S vacancy near the interface between amorphous Al2O3 and monolayer MoS2, Al2O3 on top, depth 1.5 Å in the MoS2 monolayer from interface 2, 3 Mo neighbours
functional: HSE06+D3(BJ)
remark: one site in one model
spin-only total magnetic moment of the supercell, charge state +1: 1 μ_B
shortest Mo···Mo separation across the vacancy, charge state +1: 3.19 Å
maximum Hirshfeld spin moment on a single atom (Mo), charge state +1: 0.24 μ_B

a Si vacancy near the interface of SiO2 on the polar faces of 4H-SiC, 3.2 Å into the 4H-SiC from interface 1, the Si face, (0001), of 4H-SiC against SiO2, at a site bonded to 4 C
functional: HSE06
remark: one site in one model
spin-only total magnetic moment of the supercell, charge state -1: 3 μ_B
shortest C···C separation across the vacancy, charge state -1: 3.34 Å
maximum Hirshfeld spin moment on a single atom (C), charge state -1: 0.50 μ_B

N vacancy near the pseudomorphic Al0.25Ga0.75N/GaN(0001) interface, 1.0 Å inside Al0.25Ga0.75N, measured from interface 1 with the Ga-polar (0001) face of GaN, bonded to 4 Ga
functional: HSE06
remark: one site in one model
spin-only total magnetic moment of the supercell, charge state +3: 0.00 μ_B
shortest Ga···Ga separation across the vacancy, charge state +3: 3.86 Å

NH on Se's site in free-standing monolayer InSe
functional: HSE06
remark: such sites, shapes and spins missed their lab check
net magnetic moment from spin at q = +1: 1 μ_B
net magnetic moment from spin at q = 0: 0.0 μ_B

a Si vacancy near the interface of SiO2 on Si(001) under 1.5% biaxial compression, 2.1 Å into the Si from interface 1, at a site bonded to 4 Si
functional: HSE06
remark: one site in one model
spin-only total magnetic moment of the supercell, charge state 0: 0.00 μ_B
shortest Si···Si separation across the vacancy, charge state 0: 2.43 Å

O-deficient site (V_O) with added N close to the a-Al2O3/a-InGaZnO4 interface, a-InGaZnO4 side of interface 1, d = 0.2 Å
functional: HSE06
remark: one site in one model
spin-only total magnetic moment of the supercell, charge state +2: 1 μ_B
shortest interatomic distance from the N atom to a bonded neighbour, O, charge state +2: 1.328 Å
IAO atomic charge of N for the defect in charge state +2: -0.44 e
maximum Hirshfeld spin moment on a single atom (N), charge state +2: 0.63 μ_B

Ni substituting for S in free-standing monolayer 2H-MoS2
functional: HSE06
remark: such sites, shapes and spins missed their lab check
net magnetic moment from spin at q = +1: 1 μ_B
d(Ni–Mo) to the nearest neighbour at q = +1: 2.63 Å
Bader charge on Ni (q = +1): 0.26 e
d(Ni–Mo) to the nearest neighbour at q = 0: 2.54 Å
Bader charge on Ni (q = 0): 0.15 e
d(Ni–Mo) to the nearest neighbour at q = -1: 2.53 Å

an O vacancy near the interface of amorphous SiO2 on amorphous InGaZnO4, 3.1 Å into the amorphous InGaZnO4 from interface 2, at a site bonded to 1 Ga + 1 In + 1 Zn
functional: HSE06
remark: one site in one model
spin-only total magnetic moment of the supercell, charge state 0: 0.00 μ_B
shortest Zn-In distance across the vacancy in charge state 0: 2.62 Å

O-deficient site (V_O) with added H close to the a-HfO2/a-InGaZnO4 interface, a-InGaZnO4 side of interface 1, d = 1.0 Å
functional: HSE06
remark: one site in one model
spin-only total magnetic moment of the supercell, charge state -1: 0.00 μ_B
shortest interatomic distance from the H atom to a bonded neighbour, Zn, charge state -1: 1.784 Å
IAO atomic charge of H for the defect in charge state -1: -0.31 e

an O vacancy with added N near the interface of amorphous HfO2 on amorphous In3GaZn2O8, 0.5 Å into the amorphous In3GaZn2O8 from interface 1
functional: HSE06
remark: one site in one model
spin-only total magnetic moment of the supercell, charge state +2: 1 μ_B
shortest interatomic distance from the N atom to a bonded neighbour, O, charge state +2: 1.302 Å
IAO atomic charge of N for the defect in charge state +2: -0.49 e
maximum Hirshfeld spin moment on a single atom (N), charge state +2: 0.45 μ_B

single Ti atom adsorbed on a suspended 2H-WS2 monolayer
functional: HSE06
remark: the same atoms are lower as another defect; such sites, shapes and spins missed their lab check
net magnetic moment from spin at q = +2: 2 μ_B
d(Ti–S) to the nearest neighbour at q = +2: 2.43 Å
vertical distance of Ti above the outermost atomic plane, charge +2: 1.55 Å
Bader charge on Ti (q = +2): 1.43 e
net magnetic moment from spin at q = +1: 3 μ_B
d(Ti–S) to the nearest neighbour at q = +1: 2.49 Å

interstitial H near the interface of HfO2/SiO2 on Si(110), 2.3 Å into the amorphous HfO2 from interface 3, the second interface of SiO2 with HfO2, bonded to 1 O at charge +1, bonded to 3 Hf at charge -1
functional: HSE06
remark: one site in one model; its depth differs with its charge
spin-only total magnetic moment of the supercell, charge state +1: 0.00 μ_B
shortest interatomic distance from the H atom to a bonded neighbour, O, charge state +1: 0.973 Å
IAO atomic charge of H for the defect in charge state +1: 0.39 e

an N vacancy near the interface of Si2N2O on Si(001), 0.7 Å into the amorphous Si2N2O from interface 2, at a site bonded to 3 Si
functional: HSE06
remark: one site in one model; the defect moves or rebonds away from this site
spin-only total magnetic moment of the supercell, charge state +1: 0.00 μ_B
shortest Si···Si separation across the vacancy, charge state +1: 2.43 Å

a vacancy of S beside a vacancy of S in the same plane in free-standing monolayer 1T-ZrS2
functional: HSE06
remark: the spin is unsure; a carrier spreads over the cell; such sites, shapes and spins missed their lab check
net magnetic moment from spin at q = +2: 2 μ_B
net magnetic moment from spin at q = +1: 3 μ_B
net magnetic moment from spin at q = 0: 2 μ_B

an O vacancy with added H near the interface of amorphous Al2O3 on amorphous SiO2, 1.2 Å into the amorphous Al2O3 from interface 1
functional: HSE06
remark: one site in one model; the passivant doesn't stay bonded at the defect; its depth differs with its charge
spin-only total magnetic moment of the supercell, charge state +2: 1 μ_B
shortest interatomic distance from the H atom to a bonded neighbour, O, charge state +2: 1.005 Å
IAO atomic charge of H for the defect in charge state +2: 0.39 e
maximum Hirshfeld spin moment on a single atom (Al), charge state +2: 0.33 μ_B

interstitial H near the interface of Si4O5N2 on Si(001), 4.3 Å into the amorphous Si4O5N2 from interface 1, bonded to 1 N at charge +1, bonded to 1 Si at charge -1
functional: HSE06
remark: one site in one model
spin-only total magnetic moment of the supercell, charge state +1: 0.00 μ_B
shortest interatomic distance from the H atom to a bonded neighbour, N, charge state +1: 1.028 Å
IAO atomic charge of H for the defect in charge state +1: 0.36 e

an O vacancy with added NH near the interface of amorphous Al2O3 on amorphous InGaZn4O7, 0.1 Å into the amorphous Al2O3 from interface 1
functional: HSE06
remark: one site in one model; the passivant doesn't stay bonded at the defect
spin-only total magnetic moment of the supercell, charge state 0: 0.00 μ_B

Li_i (intralayer) in free-standing monolayer 2H-MoTe2
functional: HSE06
remark: the same atoms are lower as another defect; the spin is unsure; such sites, shapes and spins missed their lab check
net magnetic moment from spin at q = +1: 2 μ_B
net magnetic moment from spin at q = -1: 2 μ_B

a Se vacancy with added H near the interface of amorphous HfO2 on monolayer WSe2, 1.6 Å into the monolayer WSe2 from interface 1
functional: HSE06+D3(BJ)
remark: one site in one model
spin-only total magnetic moment of the supercell, charge state 0: 1 μ_B
shortest interatomic distance from the H atom to a bonded neighbour, W, charge state 0: 1.895 Å
IAO atomic charge of H for the defect in charge state 0: -0.21 e
maximum Hirshfeld spin moment on a single atom (W), charge state 0: 0.71 μ_B

near-interface Si dangling-bond defect in HfO2/Si(001) (three Si neighbors) after substitution of N for the undercoordinated atom, depth 0.6 Å in the Si, upper (001) face against HfO2, interface 1
functional: HSE06
remark: one site in one model
spin-only total magnetic moment of the supercell, charge state -2: 0.00 μ_B
shortest interatomic distance from the N atom to a bonded neighbour, Si, charge state -2: 1.684 Å
IAO atomic charge of N for the defect in charge state -2: -1.10 e

O vacancy with one extra H atom near the interface between (001)-oriented bixbyite In2O3 and an amorphous Al2O3 overlayer, 4.7 Å away from interface 1, within the bixbyite In2O3
functional: HSE06
remark: one site in one model; the passivant doesn't stay bonded at the defect
spin-only total magnetic moment of the supercell, charge state +2: 1 μ_B
shortest interatomic distance from the H atom to a bonded neighbour, O, charge state +2: 0.985 Å
IAO atomic charge of H for the defect in charge state +2: 0.37 e
maximum Hirshfeld spin moment on a single atom (In), charge state +2: 0.16 μ_B

O-deficient site (V_O) with added F close to the a-HfO2/a-InGaZn4O7 interface, a-InGaZn4O7 side of interface 1, d = 6.7 Å
functional: HSE06
remark: one site in one model
spin-only total magnetic moment of the supercell, charge state +1: 0.00 μ_B
shortest interatomic distance from the F atom to a bonded neighbour, Ga, charge state +1: 1.877 Å
IAO atomic charge of F for the defect in charge state +1: -0.55 e

interstitial O near the interface of SiO2 on Si3N4, 0.5 Å into the amorphous Si3N4 from interface 1, bonded to 2 Si at charge +1, bonded to 2 Si at charge -2
functional: HSE06
remark: one site in one model
spin-only total magnetic moment of the supercell, charge state 0: 0.00 μ_B
shortest interatomic distance from the O atom to a bonded neighbour, Si, charge state 0: 1.613 Å
IAO atomic charge of O for the defect in charge state 0: -0.91 e

Au adsorbed on free-standing single-layer SnO
functional: HSE06
remark: such sites, shapes and spins missed their lab check
net magnetic moment from spin at q = +2: 1 μ_B
d(Au–Sn) to the nearest neighbour at q = +2: 2.76 Å
vertical distance of Au above the outermost atomic plane, charge +2: 1.21 Å
Bader charge on Au (q = +2): -0.37 e
net magnetic moment from spin at q = +1: 0.0 μ_B
d(Au–Sn) to the nearest neighbour at q = +1: 2.62 Å